Calculated properties

ScHfAu2 (Fm-3m, no. 225) was studied in PBEsol, where its volume per atom equals 18.9 Å³/atom.
ordered Cd0.5Zn0.5S0.75Te0.25 (P3m1, no. 156) was studied in MACE-MPA-0 (machine-learned potential), where its wavenumber of the lowest-lying optical phonon at the Brillouin zone centre (negative if imaginary) equals 24.71 cm^-1.
palladium trifluoride (PdF3) (R-3c, no. 167) was studied in r2SCAN, where its wavenumber of the lowest-lying optical phonon at the Brillouin zone centre (negative if imaginary) equals 121.5 cm^-1.
Within G0W0+BSE, CaSbO2Cl (P21/m, no. 11) (ε_biax = -1% in the (001) plane) is found to have a ground-state direct-exciton binding energy of 0.790 eV, an excitation energy of the lowest-lying bright excitonic state of 5.254 eV and an index of refraction n at a wavelength of 589 nm accounting for electron-hole attraction of 2.039.
Ti2InN MAX phase was studied in LDA, where its average DOS within approximately ±0.2 eV of the Fermi level equals 0.565 states/eV per atom.
ZrScPd4Zn6 (I4mm, no. 107) was studied in r²SCAN+D3(BJ)+SOC (remark: doubtful: it includes the strain energy of another functional's geometry), where its enthalpy of formation equals -0.48 eV per atom.
Within r2SCAN, ordered Al2Sb0.5P0.5Bi (I-4, no. 82) (remark: without LO-TO splitting) is found to have an ω_max(Γ) of 385 cm^-1.
ordered Ba0.25Sr0.75ZnIn (Pm, no. 6) was studied in PET-OMat-S (machine-learned potential), where its volume per atom equals 28.1 Å³/atom.
Within LDA, Hf3InN (Pmmm, no. 47) is found to have a calculated bandgap of 0.00 eV.
Within revTPSS, Mg4Rh3Ni (R-3m, no. 166) is found to have a volume per atom of 14.5 Å³/atom.
Y3Co2Zn (P4/mmm, no. 123) was studied in HSE06, where its bulk modulus B0 equals 64 GPa.
KLi2Bi (Pmmn, no. 59) was studied in r2SCAN, where its hole effective mass mh* harmonically averaged over directions equals 0.267 mₑ.
Within optB86b-vdW, AgNi2VS4 (P-42m, no. 111) (+2.4% uniaxial deformation along [110]) is found to have a magnetic moment per atom of 0.21 μB/atom.
Ti3Cu2 (I4/mmm) (at 4 GPa) was studied in PET-OMAD-S (machine-learned potential) (remark: without LO-TO splitting), where its ω_max(Γ) equals 297 cm^-1.
Within SevenNet-l3i5 (machine-learned potential), Ba4MgSe5 (R-3m, no. 166) is found to have a bulk modulus B0 of 37 GPa.
scheelite-type yttrium orthovanadate was studied in LDA, where its calculated bandgap equals 2.83 eV. Measurements on YVO4 (I41/amd) find a band gap of 3.7 eV (host lattice of activated phosphor).